Crystal & Space group & System & Theory & Density of electronic states g(E) within roughly 0.4 eV on either side of the Fermi level [states/eV per atom] \\
\hline
TaWSSe3 & P3m1 & neutral selenium-on-sulfur antisite defect (Se_S), 24-atom cell & optB88-vdW & 0.361 \\
LiTlGe & P6_3mc & - & GGA-PBE & 0.195 \\